Calculated properties

1. ferroelectric LiNbO3 (space group R3c), (11-20) surface, 5.1 Å film: DFT (PBE) E_vac − E_VBM 6.39 eV
2. Ga4AsN3 (space group P-43m, cubic): PET-OMAD-S (machine-learned potential) volume per atom 13.8 Å³/atom